Calculated properties

1. the reaction Al(CH3CH(CH2)CH3)3Cl* → Al(CH3CH(CH2)CH3)3* + Cl* on Al/Cu-terminated η2-CuAl(001) (axes b < c < a): harmonic transition-state theory on optB88-vdW//rev-vdW-DF2 (remark: the same calculation in rev-vdW-DF2 missed its lab check on barriers) log10 of the forward rate constant in s⁻¹ (200 °C) 6.9, log10 of the forward rate constant in s⁻¹ (300 °C) 8.0, log10 of the forward rate constant in s⁻¹ (400 °C) 8.8
2. reaction Rh(MeCp)* + O* → Rh(cyclo[C(CH2)CHCHCHCH])* + OH* on Rh(100): harmonic transition-state theory on RPBE//rev-vdW-DF2 (remark: a ligand is bound by another atom than usual; an adsorbate's ring lies on the surface, and has nearly left its metal; the barrier may be far too high, as the path may not begin at the reactant's lowest pose) log10 of the forward rate constant in s⁻¹ (200 °C, per site at unit coverages) 3.2, log10 of the forward rate constant in s⁻¹ (300 °C, per site at unit coverages) 4.8, log10 of the forward rate constant in s⁻¹ (400 °C, per site at unit coverages) 6.0